r2SCAN+rVV10 run on Cu3AsS4 (Pmn21), Mn substituting for As, 1 in 4 finished: net spin moment of the cell = 2.094 μB, largest spin moment on one atom = 3.376 μB
rev-vdW-DF2 run on (10-10)-oriented Sc3Pt2Ag3 surface (P-62m), 18.8 Å film finished: work function = 3.87 eV